Calculated properties

Q: What does r²SCAN give for MgZn4SeTe4 (space group Imm2)?
A: The electron band mass is 0.13 m0.

Task: estimate the LDA result for ordered Cs0.5Rb0.5AuO2 (space group No. 38).
Answer: electron band mass 1.45 m0